Simulation summary

According to r²SCAN, a near-interface Si-O bond in amorphous SiO2/β-Ga2O3(-201) (1.7 Å into the amorphous SiO2 from interface 1, total charge 0, reaction: Si-O + a free H atom → Si• + H-O) (remark: one path at one site in one model; the bonds that change differ from those named; an end point may not be fully relaxed; the path dips below its start; the reactants have a lower arrangement; not checked against measurements) has an E_initial (ref. neutral site + isolated H atom) of 0.21 eV.